DFT results

According to DFT (r2SCAN), Au_i in Al7BN8 (Cm) (an ordered alloy) has a distance from the Au atom to its nearest neighbour, B (charge +2) of 2.01 Å, a distance from the Au atom to its nearest neighbour, B (charge +1) of 1.95 Å, a distance from the Au atom to its nearest neighbour, B (charge -1) of 1.93 Å, a distance from the Au atom to its nearest neighbour, B (charge -2) of 1.95 Å and a distance from the Au atom to its nearest neighbour, B (charge -3) of 1.98 Å.